GeSc2Se2Te2 in C2, No. 5 / DFT (PBEsol) / volumetric mass density: 5.348 g cm⁻³ / average nearest-neighbor distance: 2.666 angstrom / length of lattice vector a: 7.904 angstrom / b: 11.21 angstrom / c: 8.074 angstrom / conventional unit cell angle β: 91.38 deg
ReSSe, 2D slab / DFT (PBE) (remark: doubtful) / work function: 4.22 eV
Ba2HfRuO6 in Fm-3m, No. 225, -0.75% uniaxial strain along [001] / DFT (PBEsol) / theoretical bandgap energy: 0.00 eV
ZnSiSe3, sheet / MACE-MPA-0 (machine-learned potential) / ΔEf: -0.27 eV per atom